DFT results

Zn₃Al₃Ga₂ (R-3m)
functional: r²SCAN
remark: doubtful: the cell and its end members may not have kept one structure
energy of mixing from Zn3Ga5 and Zn3Al5 in the R-3m structure: 6.792 meV/atom